Calculated properties

When 4H-SiC (P63mc) with S on 2.78% of the Si sites (1.3×10²¹ cm⁻³) (periodic array of neutral dopants, site beside 4 C (hexagonal), at the undoped r2SCAN lattice, site symmetry m, no spin-orbit coupling) is calculated with HSE06 on r²SCAN geometries (remark: not checked against measurements; another form is close in energy, and other methods may prefer it; one dopant per cell can't show mixed charge states), the number of free carriers per dopant atom in the host bands is 0.00. We ran DFT (r2SCAN) on bulk GaAs (F-43m) in which 1.56% of the gallium sites are occupied by aluminum (impurity density 3.4×10²⁰ cm⁻³) (periodic array of neutral dopants, at the undoped r2SCAN lattice, no spin-orbit coupling) (remark: not checked against measurements) and found that its number of free carriers per dopant atom in the host bands is 0.00. We ran TASK on r²SCAN geometries on bulk InP (F-43m) in which 3.12% of the indium sites are occupied by lead (impurity density 6.1×10²⁰ cm⁻³) (periodic array of neutral dopants, at the undoped r2SCAN+rVV10 lattice, no spin-orbit coupling) (remark: not checked against measurements; one dopant per cell can't show mixed charge states) and found that its number of free carriers per dopant atom in the host bands is 0.00. We ran DFT (r2SCAN) on anatase TiO<sub>2</sub> (I41/amd) containing 9.1×10²⁰ cm⁻³ substitutional Si on Ti sites (3.12% site fraction) (periodic array of neutral dopants, at the undoped r2SCAN lattice, no spin-orbit coupling) (remark: not checked against measurements) and found that its number of free carriers per dopant atom in the host bands is 0.00. We ran LAK on r²SCAN geometries on cubic SrTiO<sub>3</sub>:Hf (Pm-3m) with Hf_Ti on 3.7% of Ti sites, 6.2×10²⁰ cm⁻³ (periodic array of neutral dopants, at the undoped r2SCAN lattice, no spin-orbit coupling) (remark: not checked against measurements; forms that distort the whole host were lower) and found that its number of free carriers per dopant atom in the host bands is 0.00. When P-substituted GaN (P63mc, N-site dopant fraction 1.39%, dopant density 6.1×10²⁰ cm⁻³) (periodic array of neutral dopants, at the undoped r2SCAN lattice, no spin-orbit coupling) is calculated with TASK on r²SCAN geometries (remark: not checked against measurements), the number of free carriers per dopant atom in the host bands is 0.00. When W-site-doped 2H-WSe<sub>2</sub> (P63/mmc) with an atomic ratio Mo/(W + Mo) of 4.17% (6.7×10²⁰ cm⁻³) (bulk layered crystal, periodic array of neutral dopants, at the undoped r2SCAN+rVV10 lattice, no spin-orbit coupling) is calculated with r²SCAN on r²SCAN+rVV10 geometries (remark: not checked against measurements), the number of free carriers per dopant atom in the host bands is 0.00. When R3m InGaZnO<sub>4</sub> with 11.1% of the Zn atoms replaced by Mn (1.4×10²¹ cm⁻³) (crystal with Ga and Zn in separate layers, periodic array of neutral dopants, at the undoped r2SCAN lattice, no spin-orbit coupling) is calculated with TASK on r²SCAN geometries (remark: not checked against measurements; one dopant per cell can't show mixed charge states), the number of free carriers per dopant atom in the host bands is 0.00.